At the r2SCAN meta-GGA level, intermetallic W5RhIr4 in P4/mmm, no. 123 shows an unscreened Drude ħω_p of 7.00 eV, a lowest of the three principal unscreened plasma energies of 5.94 eV, a ħω of the lowest plasmon of 9.46 eV, an absorptance averaged over the solar spectrum in the opaque limit of 37 %, a luminous transmittance of a 10 nm thick film of 13 % and a spectral width of the hyperbolic regime of 0.00 eV.

According to r2SCAN meta-GGA, Ti3GaB4 (titanium gallium boride) in Pmmm, no. 47 has an elastic modulus c11 of 498 GPa, an elastic modulus c12 of 103 GPa, an elastic modulus c13 of 90.9 GPa, an elastic modulus c22 of 347 GPa, an elastic modulus c23 of 136 GPa and an elastic modulus c33 of 355 GPa.

According to r2SCAN+rVV10, Rb2CuTe2 (rubidium copper telluride) in C2/m, no. 12 has a volume per atom of 35.8 Å3/atom.

According to HSE06 hybrid DFT, Ru3(CO)6Cl6·8H2O in P-1, no. 2 has a calculated minimum direct band gap of 2.44 eV and a calculated electronic band gap Eg with SOC included of 2.38 eV.

According to r2SCAN meta-GGA, intermetallic Sr4IrGa3 in Pmm2, no. 25 has a B0 of 37 GPa.

According to r2SCAN+rVV10, C6H15F4NS in P-1 has an E_f of -0.48 eV per atom.

At the r2SCAN meta-GGA level, intermetallic UTcNi2 in P4/mmm, no. 123 shows an ε″ (interband, 0.5 eV) of 27, an ε″ (interband, 0.75 eV) of 36, an ε″ (interband, 1 eV) of 36, an ε″ (interband, 1.25 eV) of 38, an ε″ (interband, 1.5 eV) of 41 and an ε″ (interband, 2 eV) of 30.

According to r2SCAN meta-GGA, CrIr3 in P63/mmc has a N(EF) of 0.66 per eV per atom.

According to r2SCAN meta-GGA, LaPtAl2Si (lanthanum platinum aluminum silicide) in I4mm, no. 107 has a volume per atom of 19.5 Å3/atom.

According to HSE06 hybrid DFT, BaIrTeO6 in P312 has a calculated band gap Eg of 1.78 eV.

According to r2SCAN+rVV10, KLiUSe3 (potassium lithium uranium selenide) in P2_1/m, no. 11 has a magnetization of 0.14 T and a P(EF) of 100 %.

According to r2SCAN meta-GGA, V2Co9Pd in P4/mmm has a V 3d contribution to N(EF) in states per eV per V atom of 0.51, a Co 3d contribution to N(EF) in states per eV per Co atom of 0.94 and a Pd 4d contribution to N(EF) in states per eV per Pd atom of 0.41.

At the r2SCAN shifted to the HSE06 gap level, HoPaN2Se in I4mm shows a refractive index for 589 nm light polarised normal to the c axis of 3.29 and a refractive index at 589 nm for light polarized along c of 2.92.

According to r2SCAN meta-GGA, intermetallic MgCu4 in I4/m, no. 87 has an ε″ (interband, 3 eV) of 7.2 and an ε″ (interband, 5 eV) of 5.3.

According to r2SCAN meta-GGA, the 119Sn Mössbauer parameters of intermetallic CaSn in Cmcm, no. 63 has a chemical isomer shift of tin relative to SnO2 or CaSnO3 of 2.00 mm/s, a ΔEQ(Sn) of 1.51 mm/s, a principal component of the electric field gradient at the tin site of -17.2 ×10²¹ V/m² and an EFG asymmetry (Sn) of 0.59.

At the r2SCAN meta-GGA level, K4BaH6 (potassium barium hydride) in Cmcm, no. 63 shows a mean Bader charge on potassium atoms of 0.78 e, a mean Bader charge on barium atoms of 1.45 e and a mean Bader charge on hydrogen atoms of -0.76 e.